Calculated properties

crystal; symmetry; method; remark; heat of formation [eV/atom]
NaPN2; Fd-3m; MACE-MPA-0 (machine-learned potential); -; -0.48
monoclinic palladium boride Pd2B; C2/m; HSE06; -; -0.28
trigonal lithium titanium telluride LiTiTe2; P-3m1; PBEsol; -; -0.85
tetragonal LaTiCu2Ga intermetallic; I-4m2; MS-PBEl; -; -0.28
tetragonal cesium copper carbide CsCuC2; P4/mmm; r2SCAN+SOC; -; 0.17
SrAu2ZnGa; I-4m2; r2SCAN+D3(BJ); doubtful: it includes the strain energy of another functional's geometry; -0.58
Na2GeTeO6; R-3; HSE06; -; -1.41
monoclinic Mg2SnS3O; Cm; HSE06; -; -1.17
cubic Cu7Ga intermetallic; Fm-3m; vdW-DF; -; -0.03
Hf2NiGa; P4/mmm; LDA; -; -0.44
rhombohedral tin bismuth niobium oxide Sn2BiNbO6; R3; rVV10; -; -1.84
ScGaAlN3; I4mm; PET-OMAD-S (machine-learned potential); -; -1.14
tetragonal MgMoRh2 intermetallic; P4/mmm; BLYP; -; -0.40
tetragonal ordered Rb0.5K1.5O; P-4m2; PBEsol; -; -1.05
monoclinic thallium lithium magnesium oxide TlLiMg3O4; Cm; LAK; -; -2.34
rhombohedral CdTlAs3O6; R3; SevenNet-0 (machine-learned potential); -; -1.11
tetragonal dysprosium ruthenium phosphide DyRu2P2; I4/mmm; SevenNet-0 (machine-learned potential); -; -1.06
trigonal cesium rubidium iodide CsRb2I3; P-3m1; rSCAN; -; -1.81
AsSe2S3F; P1; r2SCAN+D3(BJ); -; -0.40
TeSe3O8; Pm; SevenNet-0+D3(BJ) (machine-learned potential); -; -0.84
Ni3In2Sn; P6/mmm; HSE06; -; -0.25
rhombohedral lithium aluminum disulfide; R-3m; PBEsol; -; -1.10
rhombohedral HfZrCrMo3 intermetallic; R3m; PET-OMat-S (machine-learned potential); -; -0.11
CuInAu2Sn2; R3m; PBEsol; -; -0.11
rhombohedral HfSeH2; R-3m; optB88-vdW; -; -0.78
orthorhombic TaTiAu8 intermetallic; Cmmm; r²SCAN; -; -0.13
monoclinic ordered PbS0.25Se0.5Te0.25; P2/m; optB88-vdW; -; -0.62
Fr2NaAlF6; Fm-3m; r²SCAN; -; -3.37
rhombohedral barium copper silicide Ba2CuSi; R3m; AM05; -; -0.27
monoclinic InSeS; P21/c; PBEsol; -; -0.39
Rb2SeF4Br2; I4/mmm; PBEsol+D3(BJ); doubtful: it includes the strain energy of another functional's geometry; -1.95
hexagonal ZrPtGa intermetallic; P63/mmc; MACE-MPA-0 (machine-learned potential); -; -0.95